## In2TlKTe4 (I422), temperature: 600, bands: hse06, carriers: electrons, doping: 19
AMSET without the carriers' screening of phonons (r2SCAN's bands fitted to HSE06's, with spin-orbit coupling) results
Seebeck coefficient with 10¹⁹ electrons per cm³ at 600 K by AMSET: -362 μV/K
peak power factor with electrons at 600 K by AMSET: 16.5 μW/(cm K²)
peak power factor with electrons at 600 K by AMSET along the best axis: 30.3 μW/(cm K²)
ratio of the best axis's peak power factor with electrons at 600 K by AMSET to the worst axis's at that doping: 3.2
peak figure of merit with electrons at 600 K for an assumed lattice: 0.53

## CaO (P63/mmc)
DFT (r2SCAN) results
density: 2.84 g/cm³
cohesive energy: 5.58 eV/atom
experimental value: CaO (Fm-3m): density = 3.32 g/cm³ (theoretical density), cohesive energy = 5.506 eV per atom (298 K, standard enthalpy of atomisation)

## AlPr2Ge4 (Pnma), wavelength: 633, thickness: 10
PBEsol, from the optical spectrum results
plasma energy of the free electrons: 4.19 eV

## PbSr2Si3O9 (P-1), temperature: 300
Boltzmann equation in PET-MAD, on a structure that the potential relaxed and DFT didn't results
mean lattice thermal conductivity at 300 K by the Boltzmann equation in a learned potential: 1.39 W/(m K)
lattice thermal conductivity in its best direction at 300 K by the Boltzmann equation in a learned potential: 2.08 W/(m K)
lattice thermal conductivity in its worst direction at 300 K by the Boltzmann equation in a learned potential: 0.92 W/(m K)
ratio of the best direction's lattice thermal conductivity to the worst's at 300 K by the Boltzmann equation in a learned potential: 2.27
mean lattice thermal conductivity with one isotope of each element at 300 K by the Boltzmann equation in a learned potential: 1.39 W/(m K)
mean width of the phonons, as a share of their frequency, at 300 K by the Boltzmann equation in a learned potential: 2.67 %